Simulation summary

- rhombohedral Zn5S2Se2Te (R3m): r2SCAN formation energy -0.50 eV per atom
- trigonal Rb2KNb3O9 (P3m1): r2SCAN median energy of the optical transitions 6.843 eV
- cubic Li2PtCl6 (Fm-3m): OFR2 hole mass (harmonic mean over directions) 2.061 m_e
- monoclinic Ag5BiO5 (C2/m): BLYP density of states within about 0.4 eV of the Fermi level 0.371 states/eV per atom
- hexagonal Na3Sc3Ga2N6 (P-6): HSE06 theoretical smallest direct gap 1.030 eV
- NaAu3ZrTe4 (P-42m): HSE06 electron effective mass 0.57 electron masses
- orthorhombic Ni2Ge3Si (Aem2), at 4.5 GPa: r2SCAN density of states within about 0.4 eV of the Fermi level 0.328 states/eV per atom
- monoclinic C6H14Cl4CoAs2 (P21/c): r2SCAN+rVV10 formation energy -0.29 eV per atom
- NiAs-type IrSn, at 3 GPa: sX-LDA density of states within about 0.2 eV of the Fermi level 0.295 states/eV per atom, mean Fermi velocity 9.809 10⁵ m/s
- CrMnO2F2 (Cmmm): HSE06 (remark: doubtful: it includes the strain energy of another functional's geometry) formation energy -2.40 eV per atom
- orthorhombic GeH3Cl (Cmc21): HSE06+BSE binding energy of the lowest direct exciton 1.546 eV, energy of the lowest bright exciton 4.730 eV, refractive index at 589 nm with excitons 1.786
- ZnS (P42/mnm): PBEsol bulk modulus 73 GPa; vs measured: ZnS (zincblende, F-43m): bulk modulus = 77.6 GPa
- cubic Rh7Au (Fm-3m): HSE12s Poisson's ratio (Hill average) 0.308, longitudinal speed of sound in a polycrystal 5.572 km/s, transverse speed of sound in a polycrystal 2.937 km/s, elastic Debye temperature 406.8 K
- Ni2CuS6 (C2/m): LDA density of states within about 0.2 eV of the Fermi level 0.533 states/eV per atom
- cubic NpS (Fm-3m): TASK density of states within about 0.2 eV of the Fermi level 1.813 states/eV per atom, mean Fermi velocity 1.495 10⁵ m/s, spin polarisation near the Fermi level 83.93 %, largest spin moment on one atom 4.155 μB; vs measured: ordered moment = 0.9 μB (for Np, 4.2 K)
- trigonal TiPt2Se3Te3 (P3m1): rVV10 elastic constant C33 44.92 GPa, elastic constant C44 21.88 GPa, Poisson's ratio (Hill average) 0.265